Computed values

[r2SCAN meta-GGA] AuCV3 (space group Pm-3m, No. 221): 3d orbital population per V atom (occupied states) = 3.9, EF-referenced center of mass of the occupied V 3d partial DOS = -2.05 eV, 5d orbital population per Au atom (occupied states) = 9.5, EF-referenced center of mass of the occupied Au 5d partial DOS = -5.17 eV, 2p orbital population per C atom (occupied states) = 3.4, EF-referenced center of mass of the occupied C 2p partial DOS = -4.29 eV
[r2SCAN meta-GGA] MgAg7Al4 (space group P-3m1): bulk modulus K = 100 GPa
[r2SCAN meta-GGA] C3Cu3Mo4Y2 (space group C2/c, No. 15): formation enthalpy = -0.20 eV/atom
[r²SCAN+rVV10] La6PtTe5 (space group C2/m, No. 12): bare plasma frequency ωpl = 1.40 eV, √⟨v_F²⟩ = 2.34 ×10⁵ m/s, ρλ = 64.9 ×10⁻¹⁶ Ω m², minimum plasma frequency = 1.32 eV, maximum Drude plasma frequency = 1.53 eV, resistivity scaling figure of merit ρλ for the best axis = 53.7 ×10⁻¹⁶ Ω m²